Simulation summary

Calculations on Sc2NiGe [P21/m, no. 11] with r²SCAN+rVV10 yield a shear modulus of 58 GPa and a Young's modulus of 146 GPa.